DFT results

Compound & Case & Theory & Remark & (+3/+2) charge transition level above the a-La2O3 VBM [eV] \\
\hline
O vacancy with added N near the amorphous La2O3/amorphous SiO2 interface & 1.8 Å into the amorphous La2O3 from interface 1 & HSE & one site in one model; a metastable level; the passivant doesn't stay bonded at the defect; includes a wider rearrangement of the stack; an unsure charge correction; this method missed its lab check & 2.10 \\